{"compound": "mercury(I) tungstate", "space_group": "C2/c", "method": "r²SCAN with independent particles and HSE06's gap", "νd": 11.5, "polarization anisotropy of the absorption onset [eV]": 0.34, "high-frequency dielectric constant ε∞ in the independent-particle approximation": 5.42, "photovoltaic efficiency limit for an absorber thickness of 500 nm [%]": 2.9, "linear absorption coefficient at a wavelength of 589 nm [per μm]": 0.00}
{"compound": "BiSbTe₃", "space_group": "C2/m", "system": "(401)-oriented surface", "method": "r²SCAN+rVV10", "surface energy γ [J/m²]": 0.23}